Q: What does HSE06+D3(BJ) give for neutral Li at an interstitial site in ordered HfSe₁.₅Te₀.₅ (P2/m) (supercell of 24 atoms)?
A: The computed HOMO-LUMO gap is 0.000 eV.

Q: What does GGA-PBEsol give for CsRu2As2 (I4/mmm)?
A: The mean density of states in a window of roughly ±0.2 eV centred on E_F is 0.659 states/eV per atom.

Task: estimate the r²SCAN result for Ba₃As₂S₈ (P3̄m1).
Answer: ρ_calc 3.865 g/cm³, average distance from each atom to its closest neighbor 2.380 Å, a-axis length 6.781 Å, lattice parameter c 8.828 Å and mean bond length at the As site for 4-fold coordination 2.154 Å

Task: estimate the r²SCAN result for a (101̄1) slab of PbRu₂O₆ (P3̄1m) (d_slab = 13.4 Å).
Answer: average distance from each atom to its closest neighbor 1.921 Å, extent of the slab's atomic coordinates along the surface normal 13.39 Å and closest atom–atom distance 1.680 Å

Q: What does r²SCAN give for a (100) slab of ordered PbS₀.₂₅Se₀.₇₅ (P2₁/m) (d_slab = 8.6 Å)?
A: The electron affinity is 3.30 eV.

Q: What does LDA give for Pt₄Ag (I4/m) (remark: doubtful: it includes the strain energy of another functional's geometry)?
A: The formation energy is 0.05 eV/atom.

Task: estimate the r²SCAN result for Ti₆CoSe₂ (P6̄2m).
Answer: formation energy -0.72 eV/atom

Q: What does HSE06 give for Co substituting for Ni in NbNi₂Al₅ (C2/m) (1 out of 8)?
A: The substitution energy is 0.63 eV.